Calculated properties

Sc2Rh4ZnAl intermetallic in R-3m, No. 166, at the lattice parameters of Sc2Rh4ZnSn by HSEsol => computed band-gap energy 0.00 eV
Fe3Co3PdNi5 intermetallic in Pmm2, No. 25, under 12 GPa pressure by r2SCAN meta-GGA => computed band-gap energy 0.00 eV
Ba2SrBr6 in P-62m by r2SCAN meta-GGA => computed band-gap energy 4.18 eV
Sr3MoO6 (strontium molybdenum oxide) in C2/m, No. 12, -0.75% axial strain in the [010] direction by GW (G₀W₀@r2SCAN) => computed band-gap energy 3.92 eV
kyanite (Al2SiO5) in P-1, No. 2, biaxially strained by -1.2% in the (100) plane by HSE06 hybrid DFT => computed band-gap energy 7.89 eV; vs experiment: unstrained Al2SiO5 (kyanite, P-1): band gap 9.4 eV (300 K, normal-incidence specular reflectance)
SnPb7S6Se2 in C2/m, No. 12, biaxially strained by -1% in the (100) plane by r2SCAN meta-GGA => computed band-gap energy 0.35 eV
TiMo2Cu intermetallic in P4mm, No. 99 by MS-B86bl => computed band-gap energy 0.00 eV
LiIBr2 in R-3m, No. 166 by PBE0-1/3+SOC => computed band-gap energy 2.90 eV